{"compound": "H₄NiRb₂", "system": "(100)-cut slab, with a thickness of about 9 Å, orientation given in the ordered crystal's own axes", "method": "LDA+U", "VBM depth below vacuum [eV]": 4.68}
{"compound": "WMoS3Se", "system": "neutral Se vacancy in a sheet, 36-atom cell", "method": "mTASK", "remark": "doubtful", "VBM depth below vacuum [eV]": 5.82}
{"compound": "AsO2", "system": "sheet", "method": "DFT (r2SCAN)", "VBM depth below vacuum [eV]": 9.01}
{"compound": "Na₂PtSe₂", "space_group": "Cmc2₁", "system": "(100) surface plane, 7.4-Å-thick slab", "method": "hybrid DFT (HSE06)", "VBM depth below vacuum [eV]": 4.71}
{"compound": "Cu₂HgS₄Sn", "space_group": "Pmn2₁", "system": "(110) surface plane, 10.1-Å-thick slab", "method": "DFT (r2SCAN)", "VBM depth below vacuum [eV]": 4.97}
{"compound": "GaIn₂P₂Sb", "space_group": "Cm", "system": "(010) surface plane, 6.3-Å-thick slab", "method": "HSE12s", "VBM depth below vacuum [eV]": 5.37}
{"compound": "Cd₂Se₃Zn", "space_group": "P3m1", "system": "(11-20) surface plane, 6.3-Å-thick slab", "method": "DFT (PBEsol)", "VBM depth below vacuum [eV]": 5.65}
{"compound": "As₂BaMgSr", "space_group": "Cmc2₁", "system": "(100) surface plane, 9.0-Å-thick slab", "method": "hybrid DFT (HSE06)", "VBM depth below vacuum [eV]": 3.73}
{"compound": "SbSe2", "space_group": "C2/m", "system": "sheet, 4 layers", "method": "HSE06+D3", "VBM depth below vacuum [eV]": 5.13}
{"compound": "Na2Tl3Br5", "space_group": "C2/m", "system": "(100) surface, 12.7 Å film", "method": "hybrid DFT (HSE06)", "VBM depth below vacuum [eV]": 6.29}
{"compound": "cubic potassium fluorogermanate", "system": "(111) surface plane, 14.2-Å-thick slab", "method": "PBEsol+D3(BJ)", "VBM depth below vacuum [eV]": 8.12}
{"compound": "RbSrCl2Br", "space_group": "P4/mbm", "system": "(101) surface, 9.4 Å film", "method": "DFT (r2SCAN)", "VBM depth below vacuum [eV]": 6.82}
{"compound": "At₅Cs₂Li₃", "space_group": "C2/m", "system": "(010) surface plane, 9.6-Å-thick slab", "method": "TASK", "VBM depth below vacuum [eV]": 5.74}
{"compound": "InAlSb2", "space_group": "R3m", "system": "(11-20) surface, 6.7 Å film", "method": "DFT (PBEsol)", "VBM depth below vacuum [eV]": 4.79}
{"compound": "Bi₂Ca₃HNa", "space_group": "Immm", "system": "(010) surface plane, 9.4-Å-thick slab", "method": "DFT (r2SCAN)", "VBM depth below vacuum [eV]": 2.77}
{"compound": "HgMnTe₂", "space_group": "R-3m", "system": "(11-20) surface plane, 3.8-Å-thick slab", "method": "hybrid DFT (HSE06)", "VBM depth below vacuum [eV]": 5.60}